Calculated properties

Formula, Space group, Method, Result
Sr2Pt3AuSb4, P-4m2, DFT (r2SCAN), plasma frequency ωp 4.09 eV; Fermi velocity vF (rms) 6.62 ×10⁵ m/s; electrical resistivity times electron MFP 21.3 ×10⁻¹⁶ Ω m²; minimum plasma frequency 3.23 eV; largest intraband plasma frequency 4.46 eV; product of bulk resistivity and mean free path (ρ0λ) along the optimal axis 18.3 ×10⁻¹⁶ Ω m²
RbFeMo2O8 (rubidium iron molybdenum oxide), P-3, r2SCAN+U, splitting between the top valence band and the next same-spin band 0.01 eV
Cs3Sc3TiS8 (cesium scandium titanium sulfide), R-3m, r2SCAN+rVV10 shifted to the HSE06 gap, theoretical optical absorption onset relative to Eg 0.16 eV; direct optical absorption onset E_onset at 10 μm⁻¹ 2.73 eV; direct absorption coefficient at 589 nm 2.0 per μm; maximum theoretical PV efficiency for a 0.5-micrometer-thick absorber (direct absorption only) 19.8 %
Sr3Mn2Cu2Sb4 (strontium manganese copper antimonide), P-3m1, r2SCAN+rVV10, mean Bader charge on strontium atoms 1.42 e; mean Bader charge on manganese atoms 0.73 e; mean Bader charge on copper atoms -0.26 e; mean Bader charge on antimony atoms -1.30 e
MoPt2Ge2Si, Pmc21, DFT (r2SCAN), heat of formation -0.46 eV per atom
Li2SnF6 (lithium tin fluoride), P42/mnm, r2SCAN shifted to the HSE06 gap, direct optical absorption onset E_onset at 1 μm⁻¹ 8.08 eV; theoretical optical absorption onset relative to Eg 0.36 eV; direct optical absorption onset E_onset at 10 μm⁻¹ 8.43 eV; direct absorption coefficient at 589 nm 0.00 per μm; maximum theoretical PV efficiency for a 0.5-micrometer-thick absorber (direct absorption only) 0.0 %
Cu2Ge (copper germanide), P-62m, DFT (r2SCAN), CIE L* 83; color coordinate a* -4; b* coordinate in CIELAB colour space 1; C* value in CIELAB color space 4
Ba2B12H12, Fm-3, DFT (r2SCAN), Ba-5d N(EF) per eV per Ba atom 2.50; B-2p N(EF) per eV per B atom 0.32; H-1s N(EF) per eV per H atom 0.033
Ca6In5Ga intermetallic, Cmmm, DFT (r2SCAN), "n(In 5s) per atom summed over filled states 1.6; indium 5s band centre (filled states only, Fermi level at zero) -5.31 eV; n(In 5p) per atom summed over filled states 2.7; indium 5p band centre (filled states only, Fermi level at zero) -1.60 eV; n(Ga 4s) per atom summed over filled states 1.6; gallium 4s band centre (filled states only, Fermi level at zero) -5.82 eV"
NiTi2O2(PO4)2, P21/c, hybrid DFT (HSE06), "theoretical smallest direct band-gap energy Eg,dir 4.57 eV"
Na2Ru3O8 (sodium ruthenium oxide), C2/m, DFT (r2SCAN), electron band mass 8.00 m_e
Sc3Mo2Ge4 (scandium molybdenum germanide), Pnma, DFT (r2SCAN), Sc-3d N(EF) per eV per Sc atom 0.76; Mo-4d N(EF) per eV per Mo atom 1.06; Ge-4s N(EF) per eV per Ge atom 0.010; Ge-4p N(EF) per eV per Ge atom 0.17